{"formula": "Sr2Ag2SeTeF2", "sg": "Cm", "xc": "r2SCANh", "remark": "doubtful: it includes the strain energy of another functional's geometry", "relative energy E_rel (reference: P4mm ordering) [meV per atom]": 3.050}
{"formula": "ZrNbCu2Sn4", "sg": "Cmm2", "case": "Cmm2 ordered phase", "xc": "hybrid DFT (HSE06)", "remark": "doubtful: it includes the strain energy of another functional's geometry", "relative energy E_rel (reference: P4mm ordering) [meV per atom]": 0.692}
{"formula": "TaNbWMo", "sg": "Cmmm", "xc": "DFT (LDA)", "remark": "doubtful: it includes the strain energy of another functional's geometry", "relative energy E_rel (reference: P4mm ordering) [meV per atom]": 1.101}
{"formula": "Sr2Mg2SiGe", "sg": "P21/m", "xc": "hybrid DFT (HSE06)", "remark": "doubtful: it includes the strain energy of another functional's geometry", "relative energy E_rel (reference: P4mm ordering) [meV per atom]": -0.068}
{"formula": "Ca2AlGaN2", "sg": "I-4m2", "xc": "DFT-PBEsol", "relative energy E_rel (reference: P4mm ordering) [meV per atom]": 5.052}
{"formula": "Re2AlGaSi2", "sg": "I-4m2", "xc": "DFT (r2SCAN)", "relative energy E_rel (reference: P4mm ordering) [meV per atom]": 4.442}
{"formula": "LuScNb2Si2", "sg": "Pmma", "xc": "HSE03", "remark": "doubtful: it includes the strain energy of another functional's geometry", "relative energy E_rel (reference: P4mm ordering) [meV per atom]": 1.444}